Computed values

| crystal | case | functional | shortest Pt-Pt distance within the cluster [Å] | shortest distance to a surface O atom [Å] | net Bader charge on the cluster [e] | net Hirshfeld spin moment on the cluster [μB] | adhesion energy against the free cluster frozen in this shape (positive if bound) [eV] |
|---|---|---|---|---|---|---|---|
| Pt_4 on hydroxylated m-HfO<sub>2</sub>(-111) (2.3 terminal and 2.3 bridging OH groups per nm²) | most stable flat-lying geometry | r2SCAN+rVV10 | 2.46 | 2.06 | -0.20 | 0.0 | 5.67 |